Computed values

## V_O–N complex near the o-Hf$_{0.5}$Zr$_{0.5}$O$_2$(100)/a-Al$_2$O$_3$ interface, 0.7 angstroms inside the Al$_2$O$_3$ (amorphous) from interface 1
HSE results
remark: one site in one model; a metastable level; this method missed its lab check
transition level above valence band of orthorhombic Hf0.5Zr0.5O2 (0/-1): 2.41 eV

## O vacancy with added NH near the interface of orthorhombic Hf$_{0.5}$Zr$_{0.5}$O$_2$(100) on amorphous SiO$_2$, in orthorhombic Hf$_{0.5}$Zr$_{0.5}$O$_2$, 0.3 Å from interface 1
TASK results
remark: one site in one model; one charge is only metastable; the passivant doesn't stay bonded at the defect; includes a wider rearrangement of the stack; its depth differs with its charge; the same calculation in HSE06 missed its lab check
transition level above valence band of orthorhombic Hf0.5Zr0.5O2 (+6/+5): -0.11 eV